Computed values

transition-state theory on ωB97M-V//r²SCAN+rVV10 predicts that the etch step (*O)3Si(OH) + SF4(g) → (*O)3SiF + SF3(OH)(g) (SF4 replacing OH) on OH-covered amorphous SiO₂ (4.1 nm⁻²) (starting geometry around one Si atom: Si-O bonds of 1.59, 1.61, 1.64 and 1.65 Å, in a cell of 1.45 nm²) (remark: r2SCAN+rVV10 missed its lab check on barriers; one patch of a glass that a learned potential made; one site of one small amorphous model; the surface is metastable, as it has a lower form) has a log10 of the reaction rate per free site (s⁻¹) from the gas at 1 Torr and 25 °C of -12.2, a log10 of the reaction rate per free site (s⁻¹) from the gas at 1 Torr and 250 °C of -6.6, a log10 of the reaction rate per free site (s⁻¹) from the gas at 1 Torr and 600 °C of -3.5, a log10(k/s⁻¹) from the adsorbed state at 25 °C of -7.9, a log10(k/s⁻¹) from the adsorbed state at 250 °C of 0.6 and a log10(k/s⁻¹) from the adsorbed state at 600 °C of 5.2.
transition-state theory on HSE06-D3(BJ)//r²SCAN+rVV10 with a ωB97M-V cluster correction gives the etch step (*Si)(*SiH)2SiH + H2O(g) → (*Si)(*SiH)SiH(OH) + *SiH2 (H2O breaking the Si-Si chain bond) on Si(110), with one H on each top Si atom (1.25 nm² cell) (remark: r2SCAN+rVV10 missed its lab check on barriers) a log10 of the reaction rate per free site in s⁻¹ from the gas phase at 1 Torr and 25 °C of -27.3, a log10 of the reaction rate per free site in s⁻¹ from the gas phase at 1 Torr and 250 °C of -14.5, a log10 of the reaction rate per free site in s⁻¹ from the gas phase at 1 Torr and 600 °C of -7.6 and a log10(k/s⁻¹) for barrier crossing from the adsorbed state at 25 °C of -21.0.
transition-state theory on r²SCAN+rVV10 gives the reaction SiH3CH3(g) + H* → SiH2CH3* + H2(g) (exchange with a surface group; the two bonds swap partners) at a surface Ge atom next to Si on hydrogen-terminated Si(001)-2×1 surface (cell area 2.36 nm²) (remark: not checked against measurements) a log10 of the reaction rate per free site (s⁻¹) from the gas phase at 1 Torr and 400 °C of -10.8, a log10 of the reaction rate per free site (s⁻¹) from the gas phase at 1 Torr and 600 °C of -7.5, a log10 of the reaction rate per free site (s⁻¹) from the gas phase at 1 Torr and 800 °C of -5.3, a log10 of the reaction rate per free site (s⁻¹) from the gas phase at 1 Torr and 1000 °C of -3.8 and a log10(k/s⁻¹) from the adsorbed state at 400 °C of -2.3.